Task: estimate the vdW-DF3-opt2 result for the (0001) 1T-SiTe2 surface (space group P-3m1).
Answer: surface energy 0.18 J/m^2

Q: What does DFT-r2SCAN give for the (001) face of potassium titanium oxide K2TiO3 (space group Cmcm)?
A: The surface energy is 0.63 J/m^2.

Q: What does DFT-r2SCAN give for the (011) face of lanthanum indium gallium oxide La11InGa20O48 (space group F222) (remark: may be polar)?
A: The surface energy is 1.69 J/m^2.

Q: What does r²SCAN+rVV10 give for the (111) surface of Sc3TiO (space group Pm-3m)?
A: The surface energy is 1.63 J/m^2.

Task: estimate the DFT-r2SCAN result for the (101) scheelite LaNbO4 surface.
Answer: surface energy 1.03 J/m^2

Q: What does r²SCAN+rVV10 give for the (10-1) surface of Cs2UF7 (space group P21/c)?
A: The surface energy is 0.22 J/m^2.

Task: estimate the DFT-r2SCAN result for the (11-3) face of zirconium titanium silicide Zr2Ti3Si4 (space group P21/c).
Answer: surface energy 2.23 J/m^2

Task: estimate the DFT-r2SCAN result for the (10-11) surface of Zn2Al2O5 (space group R3m).
Answer: surface energy 1.41 J/m^2

Q: What does DFT-r2SCAN give for the (110) face of lithium praseodymium germanide Li2PrGe2 (space group I4/mmm)?
A: The surface energy is 1.04 J/m^2.

Task: estimate the DFT-r2SCAN result for the (110) surface of ScMo2Al4 (space group I4/mmm).
Answer: surface energy 1.89 J/m^2

Task: estimate the DFT-r2SCAN result for the (11-3) face of calcium chromium niobium oxide Ca2CrNbO6 (space group P21/c).
Answer: surface energy 1.49 J/m^2

Q: What does DFT-r2SCAN give for the (021) W3Al2GeSi3 surface (space group C2)?
A: The surface energy is 2.15 J/m^2.

Q: What does DFT-PBEsol give for the (041) intermetallic TaBe surface (space group Cmcm)?
A: The surface energy is 3.15 J/m^2.

Q: What does r²SCAN+rVV10 give for the (001) surface of CaAl2O4 (space group P21/m)?
A: The surface energy is 1.46 J/m^2.

Q: What does r²SCAN+rVV10 give for the (010) face of rubidium terbium silver telluride RbTb2Ag3Te5 (space group Cmcm)?
A: The surface energy is 0.41 J/m^2.

Q: What does DFT-r2SCAN give for the (001) CaScO2Cl surface (space group C2/m)?
A: The surface energy is 0.40 J/m^2.